Calculated properties

[r²SCAN+rVV10] P21/c ZrO₂, clamped to the polar phase's (111) plane at -1% biaxial strain, in its own lowest orientation (remark: the monoclinic phase is strongly distorted): mean Born effective charge of Zr = 5.34 e, mean Born effective charge of O = -2.67 e